DFT results

With vdW-DF-C09, we obtain for neutral V_Zr (4-fold site) in Zr5TaGe4 in P4/m, no. 83 (calculated in a cell of 30 atoms) a density of states within about 0.4 eV of the Fermi level of 0.581 states/eV per atom. With MS1, we obtain for K substituting for Sr in SrZnSb2 in P4/nmm (1 in 8) a density of states within about 0.4 eV of the Fermi level of 0.228 states/eV per atom. With r²SCAN+D3(BJ), we obtain for neutral V_Te (site 1 of 3) in Hf5Se7Te3 in P3m1, no. 156 (calculated in a cell of 45 atoms) a density of states within about 0.4 eV of the Fermi level of 0.290 states/eV per atom. Calculations on Ag_Ni in SrNiAl2 in R3m, no. 160 (25% Ag substitution) with HSEsol yield a density of states within about 0.4 eV of the Fermi level of 0.451 states/eV per atom. With r²SCAN+D3(BJ), we obtain for neutral V_Al in In2Al2NAs3 in Amm2, no. 38 (calculated in a cell of 32 atoms) a density of states within about 0.4 eV of the Fermi level of 0.268 states/eV per atom. With r²SCAN+SOC, we obtain for neutral As_Te in Sc8As3PTe3 in R-3m, no. 166 (calculated in a cell of 30 atoms) a density of states within about 0.4 eV of the Fermi level of 0.526 states/eV per atom. With HSEsol, we obtain for Pd2Ag2Zn in I4/mmm, no. 139 a density of states within about 0.4 eV of the Fermi level of 0.202 states/eV per atom. With LDA, we obtain for Hg_Ag in BeAg2SnTe4 in I-42m, no. 121 (on 1 of 8 sublattice sites) (remark: doubtful: the average over energy may be far from the value at the Fermi level itself, and can even change the other way) a density of states within about 0.4 eV of the Fermi level of 0.265 states/eV per atom. With optB88-vdW, we obtain for a neutral Zr vacancy (11-fold site) in Zr2Ge in P31m (27-atom cell) a density of states within about 0.4 eV of the Fermi level of 0.835 states/eV per atom. With r2SCAN, we obtain for Pd_Au (site 3 of 3) in NiAu3 in I4/mmm, no. 139 (3.33% Pd substitution) (remark: doubtful) a density of states within about 0.4 eV of the Fermi level of 0.775 states/eV per atom. Calculations on Pb substituting for As (site 2 of 3) in Ca2Pt3CuAs4 in C222 (1 in 12) with HISS yield a density of states within about 0.4 eV of the Fermi level of 0.291 states/eV per atom. Calculations on Ru2Co5Cu5 in P3m1, no. 156 with BLYP yield a density of states within about 0.4 eV of the Fermi level of 0.895 states/eV per atom, a spin polarisation near the Fermi level of -20.55 % and a largest spin moment on one atom of 1.594 μB. Calculations on neutral V_Ni (next to 4 Au, 4 In and 3 Ni) in Ni2AuIn2 in P3m1, no. 156 (calculated in a cell of 30 atoms) with v2-sregTM yield a density of states within about 0.4 eV of the Fermi level of 0.577 states/eV per atom. With HISS, we obtain for Se_P in Rh4SiP in R-3m, no. 166 (on 1 of 4 sublattice sites) a density of states within about 0.4 eV of the Fermi level of 0.304 states/eV per atom. Calculations on TiAl2 in P6_3/mmc, no. 194 with PBEsol yield a density of states within about 0.4 eV of the Fermi level of 0.505 states/eV per atom. Calculations on Sr3SbO6 in R-3 with PBEsol yield a density of states within about 0.4 eV of the Fermi level of 0.843 states/eV per atom. Calculations on neutral Zn_Pd in Ti2PdCu2Zn2 in R-3m, no. 166 (calculated in a cell of 28 atoms) with r2SCAN yield a density of states within about 0.4 eV of the Fermi level of 0.425 states/eV per atom, a spin polarisation near the Fermi level of 4.55 %, a net spin moment of the cell of 4.769 μB and a largest spin moment on one atom of 0.514 μB. With optB88-vdW, we obtain for Ga_Ge (site 1 of 2) in SrLaRu2Ge2 in P4mm, no. 99 (on 1 of 8 sublattice sites) a density of states within about 0.4 eV of the Fermi level of 0.631 states/eV per atom. With r2SCAN, we obtain for neutral Ge_Si in La2Rh4Ge3Si in P-4m2, no. 115 (calculated in a cell of 40 atoms) a density of states within about 0.4 eV of the Fermi level of 0.569 states/eV per atom. With LDA, we obtain for neutral V_Ga (site 3 of 4) in La2AgGa10 in C2/m, no. 12 (calculated in a cell of 26 atoms) a density of states within about 0.4 eV of the Fermi level of 0.330 states/eV per atom. With r2SCAN, we obtain for Zr4Pd4Cu4Ga2AlIn in I-42m, no. 121 a density of states within about 0.4 eV of the Fermi level of 0.391 states/eV per atom and an energy of mixing from Zr2Pd2Cu2GaAl and Zr2Pd2Cu2GaIn in the P-4m2 structure of -6.865 meV/atom. Calculations on neutral V_K (site 2 of 2) in K3ZrTa2O9 in P-3m1, no. 164 (calculated in a cell of 45 atoms) with PBEsol yield a density of states within about 0.4 eV of the Fermi level of 0.447 states/eV per atom. With rev-vdW-DF2, we obtain for As_Se (site 1 of 2) in Ta2WSe2Te4 in P3m1, no. 156 (on 1 of 8 sublattice sites) (remark: doubtful: the cells may differ in a second way, such as a distortion that only some of them made, so their differences needn't come from the stated change) a density of states within about 0.4 eV of the Fermi level of 0.598 states/eV per atom. Calculations on Ta_Hf in HfWSi in Pnma, no. 62 (on 1 of 8 sublattice sites) with optB88-vdW yield a density of states within about 0.4 eV of the Fermi level of 0.430 states/eV per atom.